Relaxed structures from a DFT study of interstitial S at the 1/2⟨110⟩ edge dislocation in Ag (Fm-3m)

They can include metastable forms and reference structures, such as a clean host or a free molecule. Learned potentials proposed many of the starting structures, and made any amorphous part.

The defect in the dipole's cell (Ag744S), relaxed in PBEsol with the first 506 atoms held:
745
Lattice="44.7243 0 0 0.0742 28.0606 2.4825 0 0 9.93" pbc="T T T"
Ag 2.851 1.278 0.74
Ag 17.828 1.309 0.727
Ag 5.831 1.37 0.713
Ag 8.823 1.406 0.7
Ag 11.834 1.407 0.698
Ag 14.84 1.382 0.706
Ag 21.371 8.113 0.733
Ag 38.652 0.923 0.821
Ag 41.619 1.02 0.801
Ag 44.594 1.149 0.772
Ag 2.205 8.219 0.763
Ag 18.615 8.267 0.823
Ag 4.942 8.344 0.886
Ag 15.89 8.344 0.969
Ag 7.666 8.354 1.034
Ag 10.408 8.318 1.119
Ag 13.159 8.323 1.093
Ag 7.291 3.689 1.427
Ag 10.323 3.689 1.405
Ag 13.361 3.683 1.412
Ag 16.388 3.652 1.448
Ag 1.283 3.509 1.516
Ag 19.396 3.549 1.497
Ag 4.277 3.631 1.471
Ag 28.517 10.221 1.529
Ag 31.339 10.193 1.513
Ag 34.165 10.188 1.512
Ag 36.99 10.206 1.524
Ag 39.812 10.262 1.542
Ag 37.128 3.201 1.586
Ag 40.073 3.27 1.574
Ag 43.03 3.377 1.551
Ag 25.702 10.288 1.553
Ag 22.903 10.407 1.585
Ag 42.62 10.367 1.566
Ag 0.684 10.513 1.605
Ag 20.121 10.562 1.635
Ag 39.712 17.345 1.584
Ag 3.462 10.659 1.667
Ag 6.243 10.733 1.748
Ag 17.342 10.686 1.708
Ag 42.49 17.479 1.653
Ag 0.55 17.631 1.697
Ag 3.353 17.748 1.724
Ag 6.171 17.817 1.743
Ag 14.646 17.824 1.748
Ag 9.02 10.729 1.817
Ag 11.79 10.718 1.832
Ag 14.562 10.723 1.789
Ag 8.997 17.844 1.758
Ag 11.822 17.844 1.761
Ag 8.808 5.973 2.09
Ag 11.844 5.965 2.076
Ag 14.892 5.957 2.115
Ag 17.975 5.896 2.209
Ag 5.738 5.956 2.161
Ag 41.464 5.625 2.344
Ag 23.972 5.651 2.331
Ag 44.409 5.737 2.311
Ag 21.005 5.773 2.288
Ag 2.676 5.865 2.253
Ag 29.819 5.511 2.363
Ag 32.726 5.492 2.366
Ag 35.631 5.503 2.367
Ag 38.542 5.545 2.361
Ag 26.904 5.562 2.354
Ag 35.565 12.558 2.35
Ag 38.371 12.588 2.378
Ag 41.173 12.672 2.41
Ag 43.964 12.809 2.443
Ag 7.437 27.154 2.445
Ag 10.408 27.176 2.444
Ag 13.383 27.163 2.445
Ag 2.026 12.96 2.481
Ag 18.78 12.996 2.5
Ag 4.818 13.067 2.527
Ag 40.976 19.775 2.482
Ag 40.269 26.726 2.541
Ag 43.249 26.849 2.509
Ag 1.503 26.981 2.479
Ag 4.472 27.089 2.455
Ag 16.354 27.112 2.452
Ag 7.614 13.105 2.576
Ag 10.404 13.104 2.605
Ag 13.193 13.098 2.594
Ag 15.985 13.076 2.55
Ag 43.745 19.926 2.555
Ag 1.839 20.052 2.575
Ag 4.688 20.14 2.578
Ag 7.549 20.188 2.581
Ag 10.413 20.203 2.584
Ag 13.275 20.193 2.583
Ag 16.134 20.155 2.579
Ag 1.36 1.215 3.238
Ag 4.34 1.331 3.207
Ag 7.325 1.394 3.187
Ag 10.328 1.41 3.181
Ag 13.339 1.399 3.183
Ag 16.335 1.353 3.197
Ag 31.307 7.837 3.17
Ag 34.17 7.833 3.171
Ag 25.595 7.933 3.179
Ag 28.447 7.867 3.174
Ag 37.033 7.854 3.174
Ag 39.893 7.911 3.177
Ag 22.768 8.042 3.195
Ag 42.737 8.008 3.181
Ag 0.821 8.142 3.21
Ag 36.953 14.933 3.188
Ag 39.749 14.986 3.238
Ag 37.169 0.891 3.308
Ag 40.134 0.966 3.295
Ag 43.105 1.082 3.269
Ag 19.987 8.192 3.252
Ag 3.578 8.291 3.299
Ag 42.539 15.107 3.282
Ag 0.601 15.26 3.319
Ag 17.251 8.322 3.375
Ag 6.304 8.363 3.445
Ag 3.395 15.386 3.351
Ag 17.415 15.407 3.36
Ag 6.198 15.457 3.383
Ag 9.004 15.478 3.409
Ag 11.808 15.476 3.415
Ag 14.612 15.46 3.395
Ag 0.195 22.325 3.434
Ag 3.134 22.431 3.405
Ag 6.052 22.502 3.391
Ag 8.961 22.537 3.387
Ag 11.866 22.54 3.388
Ag 14.774 22.515 3.392
Ag 14.527 8.338 3.522
Ag 41.941 22.197 3.485
Ag 9.034 8.334 3.572
Ag 11.785 8.315 3.603
Ag 5.781 3.67 3.93
Ag 8.806 3.692 3.894
Ag 11.843 3.686 3.887
Ag 14.876 3.675 3.91
Ag 41.549 3.32 4.047
Ag 44.516 3.442 4.017
Ag 20.892 3.481 4.002
Ag 2.778 3.575 3.977
Ag 17.894 3.609 3.955
Ag 27.108 10.249 4.022
Ag 29.928 10.204 4.002
Ag 32.752 10.188 3.993
Ag 35.578 10.193 3.999
Ag 38.402 10.228 4.015
Ag 24.3 10.341 4.05
Ag 41.218 10.309 4.035
Ag 38.321 17.31 4.025
Ag 35.658 3.181 4.069
Ag 38.599 3.23 4.064
Ag 44.016 10.436 4.065
Ag 21.511 10.482 4.09
Ag 2.073 10.59 4.115
Ag 41.101 17.405 4.104
Ag 18.733 10.634 4.151
Ag 4.852 10.708 4.189
Ag 15.952 10.715 4.233
Ag 43.88 17.557 4.16
Ag 1.949 17.695 4.195
Ag 4.76 17.789 4.216
Ag 7.584 17.835 4.234
Ag 10.41 17.846 4.244
Ag 13.234 17.837 4.239
Ag 16.056 17.802 4.22
Ag 43.327 24.556 4.23
Ag 1.575 24.684 4.197
Ag 4.529 24.784 4.176
Ag 7.472 24.844 4.168
Ag 16.298 24.805 4.175
Ag 10.412 24.866 4.168
Ag 13.353 24.854 4.169
Ag 7.633 10.738 4.27
Ag 10.406 10.721 4.314
Ag 13.175 10.72 4.3
Ag 40.337 24.427 4.273
Ag 16.433 5.937 4.64
Ag 7.278 5.972 4.6
Ag 10.327 5.968 4.559
Ag 13.363 5.963 4.571
Ag 19.499 5.839 4.736
Ag 4.199 5.92 4.693
Ag 28.363 5.532 4.842
Ag 31.273 5.498 4.847
Ag 34.178 5.494 4.849
Ag 37.086 5.52 4.848
Ag 25.441 5.602 4.827
Ag 40.001 5.581 4.837
Ag 22.495 5.708 4.795
Ag 42.932 5.678 4.812
Ag 1.173 5.801 4.769
Ag 36.968 12.568 4.845
Ag 39.773 12.623 4.877
Ag 42.57 12.736 4.909
Ag 0.633 12.886 4.944
Ag 39.609 19.711 4.902
Ag 2.988 27.04 4.948
Ag 5.954 27.127 4.931
Ag 14.869 27.143 4.93
Ag 8.922 27.17 4.926
Ag 11.896 27.174 4.927
Ag 20.174 12.93 4.96
Ag 3.421 13.022 4.986
Ag 17.383 13.045 5.007
Ag 6.216 13.094 5.035
Ag 42.354 19.851 5.01
Ag 38.779 26.68 5.037
Ag 41.759 26.784 5.008
Ag 44.739 26.916 4.976
Ag 9.01 13.107 5.078
Ag 11.798 13.101 5.087
Ag 14.588 13.092 5.058
Ag 0.425 19.994 5.052
Ag 3.261 20.101 5.06
Ag 6.118 20.168 5.062
Ag 8.981 20.199 5.065
Ag 11.844 20.201 5.067
Ag 14.705 20.178 5.064
Ag 44.594 1.149 5.736
Ag 2.851 1.278 5.705
Ag 17.828 1.309 5.692
Ag 5.831 1.37 5.678
Ag 8.823 1.406 5.665
Ag 11.834 1.407 5.663
Ag 14.84 1.382 5.671
Ag 29.877 7.848 5.654
Ag 32.739 7.832 5.652
Ag 35.602 7.84 5.655
Ag 27.019 7.895 5.659
Ag 38.464 7.878 5.658
Ag 24.177 7.982 5.667
Ag 41.318 7.954 5.66
Ag 21.371 8.113 5.698
Ag 44.147 8.07 5.673
Ag 2.206 8.219 5.728
Ag 38.352 14.95 5.695
Ag 41.145 15.039 5.744
Ag 38.651 0.923 5.786
Ag 41.619 1.02 5.766
Ag 18.615 8.267 5.788
Ag 43.932 15.184 5.784
Ag 1.997 15.329 5.818
Ag 4.796 15.429 5.849
Ag 4.942 8.344 5.851
Ag 15.89 8.344 5.934
Ag 16.013 15.44 5.86
Ag 7.601 15.472 5.88
Ag 10.407 15.479 5.898
Ag 13.21 15.471 5.89
Ag 43.437 22.262 5.939
Ag 1.668 22.382 5.9
Ag 4.594 22.471 5.879
Ag 7.507 22.523 5.871
Ag 10.414 22.542 5.87
Ag 13.32 22.531 5.872
Ag 7.666 8.354 5.999
Ag 40.428 22.137 6.005
Ag 10.408 8.318 6.084
Ag 13.159 8.323 6.058
Ag 4.277 3.631 6.436
Ag 7.291 3.689 6.392
Ag 10.324 3.689 6.37
Ag 13.361 3.683 6.378
Ag 16.388 3.652 6.413
Ag 40.073 3.27 6.54
Ag 43.03 3.377 6.516
Ag 1.283 3.509 6.481
Ag 19.396 3.549 6.462
Ag 28.517 10.221 6.494
Ag 31.34 10.193 6.478
Ag 34.165 10.188 6.477
Ag 36.99 10.206 6.489
Ag 25.702 10.289 6.518
Ag 39.812 10.262 6.507
Ag 42.62 10.367 6.531
Ag 39.712 17.345 6.549
Ag 37.128 3.201 6.55
Ag 22.903 10.407 6.55
Ag 0.684 10.512 6.57
Ag 20.121 10.562 6.6
Ag 3.462 10.659 6.632
Ag 42.49 17.479 6.618
Ag 8.942 24.859 6.65
Ag 6.243 10.733 6.713
Ag 17.343 10.687 6.673
Ag 0.55 17.631 6.662
Ag 3.353 17.748 6.689
Ag 6.171 17.817 6.708
Ag 8.997 17.844 6.723
Ag 11.822 17.844 6.725
Ag 14.646 17.824 6.713
Ag 41.834 24.489 6.733
Ag 0.092 24.622 6.695
Ag 3.054 24.738 6.667
Ag 6.001 24.819 6.653
Ag 14.825 24.834 6.654
Ag 11.883 24.864 6.651
Ag 9.02 10.73 6.781
Ag 11.79 10.718 6.797
Ag 14.563 10.723 6.754
Ag 38.835 24.379 6.779
Ag 11.843 5.965 7.041
Ag 5.738 5.956 7.126
Ag 8.807 5.973 7.055
Ag 14.893 5.957 7.08
Ag 2.676 5.865 7.218
Ag 17.974 5.896 7.174
Ag 29.819 5.511 7.328
Ag 32.726 5.492 7.331
Ag 35.631 5.503 7.332
Ag 38.542 5.546 7.326
Ag 26.904 5.562 7.319
Ag 41.464 5.625 7.309
Ag 23.972 5.651 7.296
Ag 44.409 5.737 7.276
Ag 21.005 5.773 7.252
Ag 35.565 12.558 7.314
Ag 38.371 12.589 7.343
Ag 41.173 12.673 7.375
Ag 43.964 12.809 7.408
Ag 2.026 12.96 7.446
Ag 40.976 19.775 7.447
Ag 1.503 26.981 7.444
Ag 4.472 27.089 7.42
Ag 16.354 27.112 7.416
Ag 7.437 27.154 7.41
Ag 10.408 27.176 7.409
Ag 13.383 27.163 7.411
Ag 18.78 12.996 7.465
Ag 4.818 13.067 7.492
Ag 7.614 13.105 7.541
Ag 15.985 13.076 7.515
Ag 43.745 19.926 7.52
Ag 1.839 20.052 7.54
Ag 4.688 20.14 7.543
Ag 7.549 20.188 7.546
Ag 10.413 20.203 7.549
Ag 13.275 20.193 7.548
Ag 16.134 20.155 7.544
Ag 40.269 26.726 7.506
Ag 43.249 26.849 7.474
Ag 10.404 13.104 7.57
Ag 13.192 13.098 7.559
Ag 10.327 1.41 8.146
Ag 13.339 1.398 8.148
Ag 31.307 7.837 8.135
Ag 34.17 7.833 8.136
Ag 25.595 7.933 8.144
Ag 28.447 7.867 8.139
Ag 37.033 7.854 8.139
Ag 39.893 7.911 8.141
Ag 42.737 8.008 8.146
Ag 43.105 1.082 8.234
Ag 1.36 1.215 8.203
Ag 4.34 1.331 8.172
Ag 7.325 1.394 8.152
Ag 16.335 1.353 8.162
Ag 22.768 8.043 8.16
Ag 0.821 8.142 8.175
Ag 19.987 8.192 8.217
Ag 36.954 14.932 8.153
Ag 39.749 14.986 8.203
Ag 42.539 15.107 8.247
Ag 37.169 0.891 8.273
Ag 40.134 0.966 8.26
Ag 3.578 8.291 8.264
Ag 17.251 8.322 8.34
Ag 0.601 15.26 8.284
Ag 3.395 15.386 8.316
Ag 17.414 15.407 8.325
Ag 6.198 15.457 8.348
Ag 6.304 8.363 8.41
Ag 9.004 15.478 8.374
Ag 11.808 15.476 8.38
Ag 14.612 15.46 8.36
Ag 41.941 22.198 8.45
Ag 0.196 22.325 8.399
Ag 3.134 22.43 8.37
Ag 6.052 22.502 8.356
Ag 8.961 22.537 8.352
Ag 11.866 22.54 8.353
Ag 14.774 22.515 8.357
Ag 9.034 8.333 8.537
Ag 14.527 8.338 8.487
Ag 11.785 8.315 8.568
Ag 2.778 3.575 8.942
Ag 17.894 3.609 8.92
Ag 5.782 3.67 8.895
Ag 8.805 3.692 8.86
Ag 11.843 3.686 8.852
Ag 14.877 3.675 8.874
Ag 35.658 3.181 9.034
Ag 38.599 3.23 9.029
Ag 41.55 3.319 9.012
Ag 44.516 3.442 8.982
Ag 20.893 3.481 8.967
Ag 27.108 10.249 8.987
Ag 29.928 10.204 8.967
Ag 32.752 10.188 8.958
Ag 35.578 10.193 8.964
Ag 38.402 10.228 8.98
Ag 24.3 10.341 9.015
Ag 41.218 10.309 9
Ag 44.016 10.436 9.03
Ag 38.321 17.309 8.989
Ag 21.51 10.483 9.055
Ag 2.073 10.59 9.08
Ag 18.732 10.634 9.116
Ag 41.101 17.405 9.068
Ag 43.88 17.557 9.124
Ag 4.529 24.783 9.141
Ag 7.472 24.844 9.133
Ag 16.298 24.805 9.14
Ag 10.413 24.866 9.133
Ag 13.353 24.854 9.134
Ag 4.852 10.708 9.154
Ag 7.633 10.737 9.235
Ag 15.952 10.715 9.198
Ag 1.949 17.695 9.159
Ag 4.761 17.789 9.18
Ag 7.584 17.835 9.198
Ag 10.41 17.847 9.208
Ag 13.234 17.837 9.203
Ag 16.056 17.802 9.184
Ag 40.337 24.427 9.238
Ag 43.327 24.556 9.195
Ag 1.575 24.684 9.162
Ag 10.405 10.721 9.279
Ag 13.175 10.721 9.265
Ag 10.328 5.968 9.524
Ag 13.363 5.963 9.535
Ag 16.434 5.937 9.606
Ag 7.278 5.973 9.566
Ag 1.173 5.801 9.734
Ag 19.5 5.839 9.701
Ag 4.199 5.92 9.658
Ag 28.363 5.532 9.807
Ag 31.273 5.498 9.812
Ag 34.178 5.494 9.814
Ag 37.086 5.52 9.813
Ag 25.441 5.602 9.792
Ag 40.001 5.581 9.802
Ag 22.495 5.708 9.76
Ag 42.932 5.678 9.777
Ag 36.968 12.568 9.81
Ag 39.773 12.623 9.842
Ag 42.57 12.736 9.874
Ag 0.633 12.886 9.909
Ag 20.174 12.93 9.925
Ag 39.609 19.711 9.866
Ag 44.739 26.916 9.94
Ag 2.988 27.04 9.912
Ag 5.954 27.127 9.895
Ag 14.869 27.143 9.894
Ag 8.921 27.17 9.89
Ag 11.896 27.174 9.892
Ag 3.421 13.022 9.951
Ag 17.383 13.045 9.972
Ag 6.216 13.094 10
Ag 9.01 13.106 10.043
Ag 14.588 13.092 10.023
Ag 42.354 19.851 9.974
Ag 0.425 19.994 10.016
Ag 3.261 20.101 10.024
Ag 6.118 20.168 10.026
Ag 8.981 20.199 10.029
Ag 11.844 20.201 10.031
Ag 14.705 20.178 10.028
Ag 38.779 26.68 10.001
Ag 41.759 26.784 9.972
Ag 11.798 13.101 10.052
Ag 29.877 7.848 10.619
Ag 32.739 7.832 10.617
Ag 35.602 7.84 10.62
Ag 27.019 7.895 10.624
Ag 38.464 7.878 10.623
Ag 24.177 7.982 10.632
Ag 41.318 7.954 10.625
Ag 44.147 8.07 10.638
Ag 38.352 14.95 10.66
Ag 41.145 15.039 10.708
Ag 43.932 15.184 10.748
Ag 1.997 15.329 10.782
Ag 4.796 15.429 10.813
Ag 16.014 15.439 10.824
Ag 7.601 15.472 10.844
Ag 4.595 22.471 10.843
Ag 7.507 22.523 10.835
Ag 10.414 22.542 10.834
Ag 13.32 22.531 10.836
Ag 10.406 15.479 10.862
Ag 13.21 15.471 10.854
Ag 43.437 22.262 10.903
Ag 1.668 22.382 10.864
Ag 40.428 22.137 10.969
Ag 3.054 24.739 11.631
Ag 6.002 24.819 11.617
Ag 14.825 24.834 11.618
Ag 8.943 24.859 11.614
Ag 11.883 24.864 11.615
Ag 38.835 24.379 11.743
Ag 41.834 24.489 11.697
Ag 0.092 24.622 11.659
Ag 20.812 1.197 0.749
Ag 26.776 0.933 0.777
Ag 29.728 0.862 0.794
Ag 32.731 0.885 0.82
Ag 35.695 0.884 0.827
Ag 23.803 1.058 0.759
Ag 22.39 3.417 1.529
Ag 28.622 17.294 1.55
Ag 28.304 3.205 1.57
Ag 31.237 3.169 1.575
Ag 34.19 3.182 1.585
Ag 25.361 3.292 1.552
Ag 25.832 17.369 1.602
Ag 23.054 17.525 1.651
Ag 20.263 17.659 1.683
Ag 17.46 17.761 1.718
Ag 32.801 19.692 2.225
Ag 32.76 12.549 2.344
Ag 30.058 19.707 2.32
Ag 35.536 19.661 2.265
Ag 27.152 12.605 2.393
Ag 29.955 12.561 2.361
Ag 24.355 12.707 2.424
Ag 27.291 19.641 2.409
Ag 38.253 19.67 2.363
Ag 21.568 12.854 2.458
Ag 24.561 19.826 2.485
Ag 21.765 19.954 2.512
Ag 18.956 20.069 2.545
Ag 28.267 26.627 2.49
Ag 25.287 26.757 2.461
Ag 22.29 26.905 2.472
Ag 19.314 27.029 2.463
Ag 34.327 26.647 2.573
Ag 31.348 26.674 2.56
Ag 37.302 26.658 2.568
Ag 22.307 1.132 3.237
Ag 19.317 1.26 3.22
Ag 28.581 14.936 3.21
Ag 31.373 14.92 3.17
Ag 34.163 14.911 3.165
Ag 31.206 0.841 3.279
Ag 28.258 0.878 3.272
Ag 34.209 0.877 3.308
Ag 25.297 0.992 3.252
Ag 25.786 15.011 3.252
Ag 23 15.15 3.288
Ag 20.211 15.295 3.321
Ag 23.404 22.243 3.328
Ag 26.28 22.085 3.443
Ag 20.533 22.36 3.366
Ag 17.657 22.454 3.382
Ag 38.924 22.09 3.566
Ag 35.899 22.05 3.659
Ag 32.926 22.053 3.728
Ag 26.838 3.244 4.043
Ag 23.88 3.352 4.023
Ag 30.009 17.282 3.994
Ag 32.782 17.284 3.955
Ag 35.549 17.281 3.972
Ag 30.027 22.044 4.047
Ag 29.773 3.182 4.053
Ag 32.705 3.163 4.058
Ag 27.222 17.306 4.068
Ag 24.445 17.448 4.114
Ag 21.658 17.59 4.147
Ag 18.863 17.714 4.183
Ag 28.19 24.249 4.165
Ag 25.136 24.499 4.171
Ag 22.171 24.616 4.182
Ag 19.224 24.728 4.178
Ag 31.409 24.384 4.348
Ag 37.357 24.356 4.322
Ag 34.375 24.354 4.355
Ag 31.446 19.659 4.742
Ag 34.174 19.676 4.718
Ag 34.164 12.544 4.827
Ag 31.357 12.553 4.832
Ag 28.684 19.651 4.806
Ag 36.895 19.657 4.791
Ag 28.553 12.578 4.858
Ag 25.753 12.65 4.891
Ag 22.961 12.775 4.922
Ag 17.831 27.076 4.939
Ag 25.945 19.748 4.951
Ag 23.153 19.882 4.967
Ag 20.357 20.013 5.012
Ag 17.539 20.114 5.043
Ag 29.757 26.579 4.975
Ag 26.793 26.681 4.951
Ag 23.785 26.84 4.954
Ag 20.799 26.971 4.95
Ag 35.816 26.647 5.059
Ag 32.833 26.653 5.055
Ag 32.77 14.906 5.646
Ag 26.784 0.932 5.743
Ag 23.802 1.064 5.726
Ag 20.811 1.199 5.712
Ag 29.978 14.92 5.674
Ag 35.559 14.915 5.655
Ag 27.184 14.96 5.72
Ag 32.694 0.848 5.766
Ag 29.737 0.866 5.757
Ag 35.689 0.883 5.792
Ag 24.392 15.07 5.753
Ag 21.605 15.219 5.786
Ag 18.813 15.354 5.822
Ag 24.768 22.173 5.757
Ag 21.942 22.299 5.833
Ag 27.912 22.046 5.936
Ag 19.084 22.41 5.857
Ag 16.207 22.487 5.869
Ag 37.404 22.059 6.101
Ag 34.435 22.052 6.179
Ag 31.559 22.035 6.263
Ag 34.167 17.28 6.441
Ag 28.307 3.211 6.533
Ag 31.241 3.173 6.538
Ag 34.179 3.169 6.542
Ag 25.363 3.295 6.515
Ag 22.389 3.418 6.495
Ag 28.619 17.294 6.509
Ag 31.401 17.275 6.45
Ag 36.936 17.285 6.478
Ag 25.829 17.363 6.571
Ag 23.045 17.508 6.61
Ag 20.261 17.655 6.648
Ag 17.459 17.76 6.684
Ag 29.737 24.22 6.674
Ag 26.656 24.424 6.657
Ag 23.65 24.551 6.673
Ag 20.69 24.677 6.662
Ag 17.755 24.772 6.658
Ag 32.884 24.368 6.847
Ag 35.868 24.355 6.829
Ag 30.053 19.667 7.213
Ag 32.811 19.668 7.21
Ag 35.539 19.661 7.228
Ag 32.76 12.547 7.311
Ag 29.956 12.558 7.327
Ag 38.255 19.67 7.328
Ag 27.153 12.603 7.358
Ag 24.356 12.705 7.389
Ag 21.568 12.853 7.424
Ag 27.313 19.66 7.358
Ag 24.521 19.784 7.423
Ag 25.283 26.769 7.438
Ag 22.288 26.91 7.434
Ag 19.313 27.029 7.426
Ag 21.751 19.951 7.48
Ag 18.95 20.068 7.511
Ag 28.296 26.622 7.453
Ag 31.256 26.585 7.476
Ag 34.32 26.646 7.54
Ag 37.303 26.661 7.536
Ag 31.374 14.917 8.14
Ag 34.163 14.91 8.131
Ag 26.004 22.083 8.094
Ag 28.253 0.898 8.236
Ag 25.297 0.992 8.213
Ag 22.304 1.135 8.205
Ag 19.316 1.263 8.187
Ag 28.583 14.933 8.177
Ag 25.789 15.007 8.22
Ag 31.227 0.875 8.254
Ag 34.202 0.875 8.265
Ag 22.999 15.145 8.253
Ag 20.212 15.296 8.287
Ag 23.311 22.241 8.327
Ag 20.503 22.364 8.337
Ag 17.648 22.454 8.348
Ag 38.919 22.09 8.532
Ag 30.121 22.056 8.584
Ag 35.888 22.05 8.637
Ag 32.94 22.057 8.726
Ag 32.784 17.286 8.924
Ag 35.549 17.278 8.938
Ag 26.835 3.249 9.01
Ag 29.772 3.189 9.022
Ag 32.714 3.176 9.025
Ag 23.881 3.352 8.987
Ag 27.226 17.312 9.024
Ag 30.016 17.287 8.953
Ag 24.441 17.437 9.073
Ag 21.662 17.596 9.117
Ag 18.865 17.717 9.149
Ag 22.147 24.634 9.149
Ag 19.215 24.735 9.146
Ag 28.305 24.404 9.182
Ag 25.129 24.503 9.155
Ag 31.368 24.382 9.298
Ag 34.38 24.362 9.322
Ag 37.359 24.357 9.289
S 27.877 21.951 9.54
Ag 31.44 19.7 9.691
Ag 34.182 19.669 9.688
Ag 34.163 12.548 9.793
Ag 28.554 12.578 9.825
Ag 31.358 12.553 9.799
Ag 28.715 19.591 9.813
Ag 36.899 19.655 9.755
Ag 25.753 12.648 9.857
Ag 22.961 12.778 9.888
Ag 25.928 19.719 9.884
Ag 26.789 26.678 9.926
Ag 23.774 26.85 9.921
Ag 20.793 26.98 9.917
Ag 17.83 27.08 9.906
Ag 23.175 19.9 9.95
Ag 20.37 20.021 9.979
Ag 17.545 20.116 10.01
Ag 29.802 26.649 9.973
Ag 32.818 26.648 10.003
Ag 35.814 26.649 10.021
Ag 29.979 14.927 10.638
Ag 32.766 14.921 10.613
Ag 35.557 14.916 10.621
Ag 27.185 14.961 10.683
Ag 24.393 15.076 10.719
Ag 21.607 15.226 10.752
Ag 18.815 15.356 10.787
Ag 24.891 22.171 10.813
Ag 21.97 22.309 10.817
Ag 19.09 22.413 10.826
Ag 16.208 22.487 10.836
Ag 37.404 22.059 11.064
Ag 34.391 22.048 11.16
Ag 31.392 22.067 11.239
Ag 31.39 17.313 11.415
Ag 34.162 17.286 11.408
Ag 36.935 17.285 11.443
Ag 26.676 24.36 11.637
Ag 23.656 24.552 11.617
Ag 20.693 24.679 11.631
Ag 17.755 24.773 11.624
Ag 28.509 22.107 11.841
Ag 35.862 24.349 11.792
Ag 29.905 24.434 11.782
Ag 32.875 24.363 11.793
